{"formula": "silicon (100) surface in the 2×1 reconstruction with one hydrogen atom bonded to each dimer atom", "case": "C atom (in C7H7O; bonded to 3 C) of reacted benzaldehyde (turned into C7H7O (with H from the slab, on Si)), coverage 0.85 per nm²", "xc": "r2SCAN ΔSCF on r2SCAN+rVV10 geometries", "remark": "not checked against measurements; other products may be lower", "core-level C 1s binding-energy shift (relative to C bonded to 3 C in gaseous benzaldehyde) [eV]": -1.44, "initial-state part of the C 1s shift (relative to C bonded to 3 C in gaseous benzaldehyde) [eV]": -0.07, "final-state (screening) part of the C 1s shift (relative to C bonded to 3 C in gaseous benzaldehyde) [eV]": -1.37}
{"formula": "α-cristobalite SiO2(101) with 4.9 single silanols per nm²", "case": "C atom (bonded to 3 H and C; one of 5 alike) of intact adsorbed Ta(OEt)5, coverage 0.61 per nm²", "xc": "HSE06 ΔSCF on r2SCAN+rVV10 geometries", "remark": "not checked against measurements", "core-level C 1s binding-energy shift (relative to C bonded to 3 H and C in gaseous Ta(OEt)5) [eV]": -0.33}
{"formula": "adsorbate-free Ru(0001)", "case": "C atom (in C6H18HfN3; bonded to 3 H and N; C-N 1.45 Å; one of 5 alike) of the adsorbed product of the step Hf(NMe2)4 → Hf(NMe2)3* + NMe2*, coverage 0.99 per nm²", "xc": "RPBE ΔSCF on r2SCAN+rVV10 geometries", "remark": "not checked against measurements; the product may have lower forms; the hole is probably overscreened in this small cell; a charge-transfer final state, so the main line may lie higher", "core-level C 1s binding-energy shift (relative to C bonded to 3 H and N in gaseous Hf(NMe2)4, after adding the adsorbate-free surface's work function) [eV]": 0.29}
{"formula": "bare α-Al2O3(0001)", "case": "C atom (bonded to 3 H and Ga; C-Ga 1.98 Å) of intact adsorbed GaMe3, coverage 0.73 per nm²", "xc": "HSE06 ΔSCF on r2SCAN+rVV10 geometries", "remark": "not checked against measurements; at best metastable, as a reacted form is lower", "core-level C 1s binding-energy shift (relative to C bonded to 3 H and Ga in gaseous GaMe3) [eV]": -0.46}
{"formula": "adsorbate-free Mo(110)", "case": "C atom (bonded to 3 H and C) of intact adsorbed BuNH2, coverage 0.89 per nm²", "xc": "r2SCAN ΔSCF on r2SCAN+rVV10 geometries", "remark": "not checked against measurements; the hole is probably overscreened in this small cell", "core-level C 1s binding-energy shift (relative to C bonded to 3 H and C in gaseous BuNH2, after adding the adsorbate-free surface's work function) [eV]": -0.96, "final-state (screening) part of the C 1s shift (relative to C bonded to 3 H and C in gaseous BuNH2, after adding the adsorbate-free surface's work function) [eV]": -1.92}
{"formula": "hydroxylated (1̄11) face of monoclinic-phase HfO₂ bearing 2.3 terminal and 2.3 bridging OH groups per square nanometer", "case": "C atom (in C7H9Ru; bonded to 3 H and C) of the adsorbed product of the step O-H* + Ru(EtCp)(dmpd) → O-Ru(EtCp)* + Hdmpd (dmpd = 2,4-dimethylpentadienyl), coverage 0.76 per nm²", "xc": "HSE06 ΔSCF on r2SCAN+rVV10 geometries", "remark": "not checked against measurements; the product may have lower forms", "core-level C 1s binding-energy shift (relative to C bonded to 3 H and C in gaseous Ru(EtCp)(dmpd), 1.52 Å from its heavy neighbour) [eV]": -0.44}
{"formula": "adsorbate-free W(110)", "case": "C atom (in C4H9S; bonded to 2 H, C and S) of reacted BuSH (split into C4H9S (on W) and H (on W)), coverage 0.88 per nm²", "xc": "RPBE ΔSCF on r2SCAN+rVV10 geometries", "remark": "not checked against measurements; other products may be lower", "core-level C 1s binding-energy shift (relative to C bonded to 2 H, C and S in gaseous BuSH, after adding the adsorbate-free surface's work function) [eV]": -1.60}
{"formula": "Ir(111) with a quarter monolayer of O adsorbed at fcc hollows in a (2×2) pattern", "case": "C atom (bonded to 2 H, C and S) of intact adsorbed BuSH, coverage 0.98 per nm²", "xc": "PBEsol ΔSCF on r2SCAN+rVV10 geometries", "remark": "not checked against measurements", "core-level C 1s binding-energy shift (relative to C bonded to 2 H, C and S in gaseous BuSH, after adding the adsorbate-free surface's work function) [eV]": -0.89}
{"formula": "clean CoSi₂(111) surface with Si–Co–Si trilayer termination", "case": "C atom (in C2F3O; bonded to 3 F and C) of reacted CF3COOH (split into OH (on Co and Si) and C2F3O (on Co and Si)), coverage 0.91 per nm²", "xc": "r2SCAN ΔSCF on r2SCAN+rVV10 geometries", "remark": "not checked against measurements; other products may be lower", "core-level C 1s binding-energy shift (relative to C bonded to 3 F and C in gaseous CF3COOH, after adding the adsorbate-free surface's work function) [eV]": -2.58, "initial-state part of the C 1s shift (relative to C bonded to 3 F and C in gaseous CF3COOH, after adding the adsorbate-free surface's work function) [eV]": 0.09, "final-state (screening) part of the C 1s shift (relative to C bonded to 3 F and C in gaseous CF3COOH, after adding the adsorbate-free surface's work function) [eV]": -2.67}
{"formula": "amorphous InGaZnO₄ surface at a coverage of 6.9 OH per nm²", "case": "C atom (bonded to H and 2 C; one of 3 alike) of intact adsorbed pyridine, coverage 0.86 per nm²", "xc": "r2SCAN ΔSCF on r2SCAN+rVV10 geometries", "remark": "not checked against measurements; one small patch, and a learned potential made the glass; the surface is metastable, as it has a lower form; a bond of the surface opens", "core-level C 1s binding-energy shift (relative to C bonded to H and 2 C in gaseous pyridine, 1.39 and 1.39 Å from its heavy neighbours) [eV]": -0.47, "initial-state part of the C 1s shift (relative to C bonded to H and 2 C in gaseous pyridine, 1.39 and 1.39 Å from its heavy neighbours) [eV]": 0.62, "final-state (screening) part of the C 1s shift (relative to C bonded to H and 2 C in gaseous pyridine, 1.39 and 1.39 Å from its heavy neighbours) [eV]": -1.09}
{"formula": "4H-SiC", "sg": "P63mc", "case": "Si on C's site next to interstitial C, 4H polytype, charge 0, on the C site with 4 Si at 1.89 Å, atom: C with 1 C at 1.49 Å and 3 Si at 1.77 to 1.86 Å, part of the defect", "xc": "r2SCAN ΔSCF", "remark": "such values missed their lab check; less sure, as charge may have moved towards the hole", "core-level C 1s binding-energy shift (relative to the mean over C's sites in the perfect crystal) [eV]": -0.56, "final-state (screening) part of the C 1s shift (relative to the mean over C's sites in the perfect crystal) [eV]": -0.32}
{"formula": "bare Cu(111)", "case": "C atom (bonded to O and Ru, and to Cu of the surface; one of 2 alike) of intact adsorbed tricarbonyl(1,3-cyclohexadiene)ruthenium, coverage 1.14 per nm²", "xc": "RPBE ΔSCF on r2SCAN+rVV10 geometries", "remark": "not checked against measurements; at best metastable, as a reacted form is lower", "core-level C 1s binding-energy shift (relative to C bonded to O and Ru in gaseous Ru(chd)(CO)3, after adding the adsorbate-free surface's work function) [eV]": -2.26}
{"formula": "clean MgO(100) slab", "case": "C atom (bonded to H, 2 C and Zr; one of 5 alike) of intact adsorbed ZrCp(NMe2)3, coverage 0.71 per nm²", "xc": "PBEsol ΔSCF on r2SCAN+rVV10 geometries", "remark": "not checked against measurements; a bond of the surface opens", "core-level C 1s binding-energy shift (relative to C bonded to H, 2 C and Zr in gaseous ZrCp(NMe2)3) [eV]": -0.85}
{"formula": "bare monoclinic ZrO2(-111)", "case": "C atom (bonded to O and 2 C) of intact adsorbed hexafluoroacetylacetone (enol), coverage 0.75 per nm²", "xc": "PBEsol ΔSCF on r2SCAN+rVV10 geometries", "remark": "not checked against measurements; at best metastable, as a reacted form is lower", "core-level C 1s binding-energy shift (relative to C bonded to O and 2 C in gaseous Hhfac, 1.23, 1.43 and 1.54 Å from its heavy neighbours) [eV]": -2.50}
{"formula": "clean (001)-oriented C54 TiSi₂ surface", "case": "C atom (bonded to 3 H and Si; one of 3 alike) of intact adsorbed SiHMe3, coverage 0.64 per nm²", "xc": "r2SCAN ΔSCF on r2SCAN+rVV10 geometries", "remark": "not checked against measurements; the thin slab distorts; the surface is metastable, as it has a lower form; at best metastable, as a reacted form is lower; the hole is probably overscreened in this small cell", "core-level C 1s binding-energy shift (relative to C bonded to 3 H and Si in gaseous SiHMe3, after adding the adsorbate-free surface's work function) [eV]": -1.13, "final-state (screening) part of the C 1s shift (relative to C bonded to 3 H and Si in gaseous SiHMe3, after adding the adsorbate-free surface's work function) [eV]": -1.75}
{"formula": "adsorbate-free Rh(111)", "case": "C atom (bonded to H, 2 C and Hf; one of 5 alike) of intact adsorbed HfCp(NMe2)3, coverage 1.01 per nm²", "xc": "RPBE ΔSCF on r2SCAN+rVV10 geometries", "remark": "not checked against measurements; the hole is probably overscreened in this small cell; a charge-transfer final state, so the main line may lie higher", "core-level C 1s binding-energy shift (relative to C bonded to H, 2 C and Hf in gaseous HfCp(NMe2)3, after adding the adsorbate-free surface's work function) [eV]": 0.22}